{"formula": "β-Si3N4(0001) slab carrying 6.0 OH and 6.0 NH surface groups per nm²", "case": "reaction O-[C4H12NSi]* + HfCl4 → O-HfCl3* + [C4H12NSi]Cl at a full inhibitor layer of bis(dimethylamino)dimethylsilane (bound by SiMe2(NMe2)2 + H* → SiC4H12N* + C2H7N; 2.0 per nm²), less one molecule per cell,, surface cell area 1.50 nm²", "xc": "optB88-vdW//r²SCAN+rVV10", "remark": "not checked against measurements; the slab has a lower form", "transition-state energy relative to the separated reactants [eV]": 1.90, "activation energy E_a referenced to the adsorbed state [eV]": 3.65, "reaction energy from the separated reactants to the adsorbed products [eV]": -0.42, "ΔE_rxn (separated reactants → separated products) [eV]": 0.55}
{"formula": "silicon-rich hydrogenated amorphous silicon nitride (SiN:H) with 13% H (modelled as Si52N56H16)", "case": "reaction Si-Si + HF → Si-F + H-Si of one molecule with one Si-Si bond, at one 2.41 Å bond picked as typical, with the attacked Si bonded to 1 H, 2 N and 1 Si, and the leaving Si to 3 N and 1 Si at angles of 107°, 110° and 111° to the bond", "xc": "rev-vdW-DF2 on r²SCAN+rVV10 geometries", "remark": "barely checked against measurements; the glass is a bond-switching model; other bonds change too; probably about 0.2 eV too low, to judge by coupled cluster on molecules", "barrier height ΔE‡ relative to the infinitely separated molecule and glass [eV]": 1.55, "activation energy relative to the molecule's lowest-energy state next to the bond [eV]": 1.55}
{"formula": "Si32C16O48H32 supercell representing OSG (SiCOH) with one CH2 bridge per three oxygen bridges", "case": "reaction Si-C + H2O → Si-OH + H-C of one molecule with one Si-C bond, one bond chosen for a low TS, 1.84 Å long, coordination 2 O + 2 C at the attacked Si and 2 H + 2 Si at the leaving C, angles to the bond at that C 105°, 113°, 122°", "xc": "rev-vdW-DF2 on r²SCAN+rVV10 geometries", "remark": "barely checked against measurements; the glass is a bond-switching model; probably about 0.2 eV too low, to judge by coupled cluster on molecules", "barrier height ΔE‡ relative to the infinitely separated molecule and glass [eV]": 1.64, "activation energy relative to the molecule's lowest-energy state next to the bond [eV]": 2.02}
{"formula": "amorphous Si36N22C28H54 (SiCN:H, [H] = 39 at.%)", "case": "reaction Si-H + HF → Si-F + H2 of one molecule with one Si-H bond, for cleavage of one typical Si–H bond of length 1.5 Å, Si center bound to 1 H, 1 N and 2 C, departing H bound to 1 Si", "xc": "r²SCAN on r²SCAN+rVV10 geometries", "remark": "barely checked against measurements; the glass is a bond-switching model; probably about 0.2 eV too low, to judge by coupled cluster on molecules", "barrier height ΔE‡ relative to the infinitely separated molecule and glass [eV]": 1.21, "activation energy relative to the molecule's lowest-energy state next to the bond [eV]": 1.44}
{"formula": "clean TiN(100) surface", "case": "reaction Ru(tmm)(CO)3 → Ru(tmm)(CO)2* + CO* (Ru(tmm)(CO)3 = tricarbonyl(trimethylenemethane)ruthenium) at a full inhibitor layer of pyridine (bound by pyridine → C5H4N* + ½ H2; 4.5 per nm²), surface cell area 1.78 nm²", "xc": "r²SCAN+rVV10", "remark": "not checked against measurements; an unconfirmed saddle; its electronic state is in doubt; the top may be a constrained point on the way into the layer", "transition-state energy relative to the separated reactants [eV]": 1.42, "activation energy E_a referenced to the adsorbed state [eV]": 1.84, "E_TS(inhibited) − E_TS(uninhibited), each at its best site [eV]": 2.19}
{"formula": "clean Cu2O(111) surface", "case": "ligand transfer O* + NbF5 → O-NbF4* + F*, which hands F to a top Cu atom (originally bonded to 1 O), 1.24 nm² supercell", "xc": "HSE06-D3(BJ)//r²SCAN+rVV10", "remark": "not checked against measurements; a higher saddle may lie on the way; a lower path may exist; a spin crossing wasn't calculated; much of the barrier may be the way back from a partly reacted state", "transition-state energy relative to the separated reactants [eV]": -0.82, "reverse activation barrier, E_a,rev [eV]": -0.03}
{"formula": "methylated amorphous SiO2 with 2.8 Si-CH3/nm² and 1.4 OH/nm² (model of SiOCH)", "case": "reaction O-[C4H12NSi]* + MoO2Cl2 → O-MoOCl2(O[C4H12NSi])* at a full inhibitor layer of bis(dimethylamino)dimethylsilane (bound by SiMe2(NMe2)2 + H* → SiC4H12N* + C2H7N; 0.7 per nm²), surface cell area 1.45 nm²", "xc": "optB88-vdW//r²SCAN+rVV10", "remark": "not checked against measurements; from a constrained structure, not a true saddle; one patch of a glass that a learned potential made; the slab may have a lower form", "transition-state energy relative to the separated reactants [eV]": 1.19, "activation energy E_a referenced to the adsorbed state [eV]": 1.83}
{"formula": "a-InGaZnO4 with a surface OH coverage of 6.9 per nm²", "case": "reaction HfCl4 → HfCl3* + Cl* at a full inhibitor layer of aniline (bound by aniline + OH* → C6H6N* + H2O; 4.3 per nm²), surface cell area 1.16 nm²", "xc": "HSE06-D3(BJ)//r²SCAN+rVV10", "remark": "not checked against measurements; an unconfirmed saddle; one patch of a glass that a learned potential made; the slab has a lower form", "transition-state energy relative to the separated reactants [eV]": 1.03, "activation energy E_a referenced to the adsorbed state [eV]": 1.70, "E_TS(inhibited) − E_TS(uninhibited), each at its best site [eV]": 2.90}